{"formula": "cubic CeMnNi4", "sg": "F-43m", "xc": "r2SCAN", "density of states within about 0.4 eV of the Fermi level [states/eV per atom]": 0.782, "spin polarisation near the Fermi level [%]": -47.03, "largest spin moment on one atom [μB]": 4.031}
{"formula": "hexagonal PtAg3", "sg": "P-6m2", "case": "magnesium substitutional on silver (Mg_Ag) (next to 12 Ag), with 16.7% magnesium", "xc": "r2SCAN", "density of states within about 0.4 eV of the Fermi level [states/eV per atom]": 0.340}
{"formula": "rhombohedral V2O3", "sg": "R-3", "case": "titanium substitutional on vanadium (Ti_V) (site 2 of 3), with 25% titanium", "xc": "WC", "density of states within about 0.4 eV of the Fermi level [states/eV per atom]": 0.723, "spin polarisation near the Fermi level [%]": 29.94, "net spin moment of the cell [μB]": 2.479, "largest spin moment on one atom [μB]": 1.181}
{"formula": "rhombohedral IrPd3As8", "sg": "R-3", "case": "antimony substitutional on arsenic (Sb_As) (next to 1 As and 3 Pd), 1 in every 16 substituted", "xc": "r2SCAN+rVV10+SOC", "density of states within about 0.4 eV of the Fermi level [states/eV per atom]": 0.315}
{"formula": "D019 Ti3Sn", "sg": "P63/mmc", "xc": "LDA", "density of states within about 0.4 eV of the Fermi level [states/eV per atom]": 1.267}
{"formula": "hexagonal Ti6IrGe2", "sg": "P-62m", "case": "neutral vacant titanium site (Va_Ti) (14-fold site), supercell size: 27 atoms", "xc": "HSEsol", "density of states within about 0.4 eV of the Fermi level [states/eV per atom]": 0.694}
{"formula": "monoclinic CaRu2Ga5", "sg": "C2/m", "xc": "r2SCAN", "density of states within about 0.4 eV of the Fermi level [states/eV per atom]": 0.437}
{"formula": "monoclinic Sn2Si5C6Ge", "sg": "Cm", "case": "gallium substitutional on silicon (Ga_Si) (site 2 of 5), with 20% gallium", "xc": "mBEEF", "density of states within about 0.4 eV of the Fermi level [states/eV per atom]": 0.154}
{"formula": "tetragonal Ca2Pt3AuGe4", "sg": "P-4m2", "case": "neutral vacant germanium site (Va_Ge) (site 2 of 3), supercell size: 30 atoms", "xc": "LDA", "density of states within about 0.4 eV of the Fermi level [states/eV per atom]": 0.435}
{"formula": "cubic HfZrV4", "sg": "F-43m", "xc": "r2SCAN", "density of states within about 0.4 eV of the Fermi level [states/eV per atom]": 1.962}
{"formula": "triclinic Nb2Mo2S5Se3", "sg": "P1", "case": "tellurium substitutional on selenium (Te_Se) (site 1 of 3), 1 in every 6 substituted", "xc": "HSE12s", "density of states within about 0.4 eV of the Fermi level [states/eV per atom]": 0.414}
{"formula": "Ta5GaB2", "sg": "Fmmm", "case": "neutral Ga-on-Ta antisite (14-fold site), 32-atom cell", "xc": "r2SCAN", "density of states within about 0.4 eV of the Fermi level [states/eV per atom]": 0.354}
{"formula": "triclinic Sc3Te2S2", "sg": "P-1", "case": "phosphorus substitutional on sulfur (P_S), 1 in every 10 substituted", "xc": "HSEsol", "density of states within about 0.4 eV of the Fermi level [states/eV per atom]": 0.222}
{"formula": "triclinic AgIn6Au5Sn3", "sg": "P1", "case": "neutral tin on the gold site (Sn_Au) (next to 1 Ag, 6 In and 1 Sn), supercell size: 30 atoms", "xc": "optB88-vdW", "density of states within about 0.4 eV of the Fermi level [states/eV per atom]": 0.337}
{"formula": "tetragonal Mg2ScPd3", "sg": "P4/mmm", "case": "neutral vacant magnesium site (Va_Mg), supercell size: 48 atoms", "xc": "r2SCAN", "density of states within about 0.4 eV of the Fermi level [states/eV per atom]": 0.419}
{"formula": "HfZrGe2", "sg": "R-3m", "case": "neutral Ge vacancy, 52-atom cell", "xc": "r2SCAN", "density of states within about 0.4 eV of the Fermi level [states/eV per atom]": 0.249}